Calculated properties

| compound | functional | remark | adatom adsorption energy E_ads (gas-phase atom as zero, negative if bound) [eV] |
|---|---|---|---|
| isolated W adatom on Cu(111) under 1.5% biaxial compressive strain | r2SCAN+rVV10 | this method missed its lab check on metal adatoms | -3.119 |